Computed values

According to r2SCAN+rVV10, InI2Cl (I4/mmm) has a field gradient Vzz at I of 87.84 10²¹ V/m², an asymmetry η of the gradient at I of 0.00 and a frequency of ¹²⁷I's highest NQR line of 438.4 MHz.